First-principles data

LAK with a full core hole on r2SCAN geometries predicts that an O atom (of a hydroxyl; neighbours Zn at 1.97 Å (which has 5 O), In at 2.13 Å (6 O); H at 0.984 Å; 0.98 Å from the defect) at interstitial H (charge +1; as a hydroxyl; nearest metals Zn at 2.3 Å, In at 2.6 Å, Ga at 2.6 Å, Zn at 2.7 Å and In at 3.0 Å) in amorphous InGaZnO4 (cooled at 270 K/ps) (1 eV broadening, energy scale calibrated to ZnO's measured peak) (remark: not checked against measurements; a learned potential made the glass) has a σ_peak (O K-edge absorption, 1st of 4 peaks) of 0.71 Mb, a maximum cross-section σ_max of O K-edge absorption peak 2 of 4 of 0.99 Mb, a photoabsorption cross-section σ at the 3rd of 4 O K-edge peaks of 1.17 Mb and an O K-edge XAS intensity at the top of peak 4 of 4 (as a cross section) of 0.43 Mb.